{"compound": "N3WY", "space_group": "C2/m", "system": "(010) facet, 3.6 Å film", "method": "MS-PBEl", "IP [eV]": 5.00}
{"compound": "As4BiLa5", "space_group": "R-3m", "system": "neutral V_La center (site 2 of 3), 40-atom cell", "method": "SOGGA", "mean density of states in a window of roughly ±0.4 eV centred on E_F [states/eV per atom]": 0.382}